Simulation summary

Q: What does HSE06 on r²SCAN geometries give for a Ga atom (bonded to 4 O; 3.94 Å from the defect) at interstitial H (charge +1; as a hydroxyl; nearest metals Ga at 2.3 Å, Zn at 2.4 Å, Ga at 2.5 Å, Ga at 2.5 Å and Zn at 2.6 Å) in amorphous gallium zinc oxide with an atomic Ga:Zn ratio of 2:1 (remark: such values missed their lab check; a learned potential made the glass)?
A: The ⁷¹Ga QCC (C_Q) is -23.0 MHz.

Task: estimate the LAK on r²SCAN geometries result for a Ga atom (bonded to 5 O at 1.87 to 2.09 Å) in amorphous gallium zinc oxide with an atomic Ga:Zn ratio of 5:1 (no defects, quench #3) (remark: such values missed their lab check; a learned potential made the glass).
Answer: ⁷¹Ga QCC (C_Q) 15.8 MHz

Task: estimate the HSE06 on r²SCAN geometries result for a Ga atom (neighbours O at 1.85, 1.87 and 1.91 Å; H at 1.54 Å; nearest metal Ga at 3.02 Å; 1.54 Å from the defect) at interstitial H (charge -1; as H on metal; nearest metals Ga at 1.5 Å, Ga at 2.2 Å, Ga at 2.7 Å, Ga at 2.8 Å and Ga at 2.9 Å) in Ga2O3 (amorphous) (remark: such values missed their lab check; a learned potential made the glass; usually not the lowest form at this charge).
Answer: ⁷¹Ga QCC (C_Q) 23.8 MHz and quadrupolar asymmetry parameter ηQ 0.82